| Crystal | Symmetry | System | Functional | Strain energy [meV atom⁻¹] | Mean in-plane stress (negative in compression) [GPa] |
|---|---|---|---|---|---|
| cubic MgO2 | Pa-3, no. 205 | -0.5% biaxial strain in the (001) plane | PBEsol+D3(BJ) | 0.440 | -1.534 |